We ran r²SCAN-D4/SMD//B3LYP-D4 on the aqueous reaction HOOCCOOH + Ti(OH)3(NHTi(OH)3) → Ti(OH)3(OC(O)(C(O)(OH))) + Ti(OH)3(NH2) (1 M in pure H2O, no dissociation, no explicit solvent waters) (remark: checked against only a few measurements) and found that its Gibbs free energy of reaction at 25 °C is -80.3 kJ/mol.

When the gas-phase dissociation SiF3(NHMe) → SiF3 + NHMe is calculated with ωB97M-V//ωB97X-D3(BJ) (remark: not checked against measurements), the energy required to break the bond at T = 0 K is 4.85 eV.

We ran rev-vdW-DF2 on the surface reaction Ti(N(CH3)2)(NH2)(ads) → Ti(NH2)(ads) + N(CH3)2(ads) on TiN(100) with mixed N/Ti termination (remark: this method missed its lab check) and found that its energy barrier for the surface reaction from the adsorbed initial state is 2.00 eV.

We ran r²SCAN+rVV10 on zinc blende GaN with Zn on 16.7% of the cation sites and Si on 16.7% of the cation sites (stress-free, one quasi-random Ga32Zn8Si8N48 cell) and found that its mean atomic charge of Ga from Bader analysis is 1.66 e, its mean atomic charge of Si from Bader analysis is 3.14 e, its mean atomic charge of Zn from Bader analysis is 1.11 e and its mean atomic charge of N from Bader analysis is -1.81 e.

We ran LAK on r²SCAN geometries on a Ga atom (bonded to 4 O at 1.83 to 1.88 Å) in Ga-Zn-O in the amorphous phase (Ga:Zn at. ratio 5:1) (defect-free quenched configuration #2) (remark: such values missed their lab check; a learned potential made the glass) and found that its ⁷¹Ga C_Q is 19.9 MHz.

We ran r²SCAN+rVV10 on a free-standing (100) film of 6 cation layers cut from monoclinic (P21/c) Hf0.5Zr0.5O2 (Hf and Zr in alternate planes, with 2 H2O taken up on each face per 27 Å² cell) (remark: not checked against measurements) and found that its surface stress f_xx (x along the 5.21 Å cell edge, tensile > 0) is 0.49 N/m, its surface stress in the in-plane direction orthogonal to the 5.21 Å edge of the surface cell (positive values tensile) is -1.17 N/m and its absolute in-plane shear surface stress parallel to the 5.21 Å cell edge is 0.00 N/m.

We ran r²SCAN+rVV10 on Hf(NMe2)4 adsorbed on hydroxylated β-Ga2O3(010), with 5.8 terminal OH and 5.8 bridging OH per nm² (not dissociated, surface concentration 0.73E14 cm-2) (remark: at best metastable, as a reacted form is lower in r2SCAN+rVV10) and found that its d_min(Hf_ads-O_surf) is 2.17 Å, its d_min(N_ads-Ga_surf) is 2.11 Å, its d_min(H···N) for O-H···N hydrogen bonds donated by the surface is 1.84 Å, its largest change in d(Hf–N) from the free to the adsorbed molecule is 0.275 Å, its largest change in d(C–N) from the free to the adsorbed molecule is 0.029 Å and its largest change in d(C–H) from the free to the adsorbed molecule is -0.013 Å.

We ran r²SCAN molecular dynamics on one impact of a neutral 25 eV Ar atom on hydrogen-terminated silicon (100) in the 2×1 reconstruction (one H at each end of every dimer) (incident along the normal, on a line that passes 1.92 Å from Si 1.2 Å below the top and 0.14 Å from Si 2.5 Å below the top, slab at 0 K, depths below the host's highest atom, negative above it) (remark: one trajectory, not a mean) and found that its total kinetic energy of the slab atoms after 1.2 fs is 0.00 eV, its total kinetic energy of the slab atoms after 7.1 fs is 0.00 eV, its total kinetic energy of the slab atoms after 13 fs is 0.01 eV, its total kinetic energy of the slab atoms after 19 fs is 0.01 eV, its total kinetic energy of the slab atoms after 25.1 fs is 0.06 eV and its total kinetic energy of the slab atoms after 31.7 fs is 0.59 eV.

We ran harmonic transition-state theory on r²SCAN+rVV10//rev-vdW-DF2 on the reaction chain-C6* → CCCCC* + C* on Al/Ni-terminated NiAl(110) (chain-C6: a chain of bare carbon atoms) (remark: the same calculation in rev-vdW-DF2 missed its lab check on barriers) and found that its lg(k_fwd/s⁻¹) at 200 °C is -3.2, its lg(k_fwd/s⁻¹) at 300 °C is -0.6, its lg(k_fwd/s⁻¹) at 400 °C is 1.3 and its log10 of the reverse rate constant in s⁻¹ at 300 °C, per site at unit coverages is -1.4.

We ran optB88-vdW//rev-vdW-DF2 on CCHCHCHCHCC* + O* → CCHCHCCHCC* + OH* on Mo(110) (remark: the same calculation in rev-vdW-DF2 missed its lab check) and found that its E_act vs. separately adsorbed reactants is 1.69 eV.

We ran PBE0-D3(BJ) on the gas-phase reaction AlCl2(OMe) → AlHCl2 + HCHO and found that its absolute wavenumber of the transition state's imaginary normal mode is 388 cm⁻¹, its breaking C-H bond length in the transition state is 2.126 Å, its breaking Al-O bond length in the transition state is 1.933 Å and its interatomic distance between aluminum and hydrogen in the transition state, for the bond that forms is 1.630 Å.

When GaN in P63mc (wurtzite structure, in shear on (11-22) along [-1-123], other stresses relaxed) is calculated with r²SCAN, the d_min(Ga–N) at peak stress (neighbor pairs of the unstrained lattice) is 1.91 Å and the max. Ga-N interatomic distance at max. stress (zero-strain neighbor list) is 2.04 Å.